Computed values

AlN, layered hexagonal, buckling suppressed by constraint, cation-site dopants Ca (8.33%) and Zr (8.33%), Al40Ca4Zr4N48 SQS supercell, one configuration, coherent with wurtzite (0001) at 0% biaxial strain by r²SCAN+rVV10 -> effective coordination number of N 3.3, mean bond length of N 1.859 Å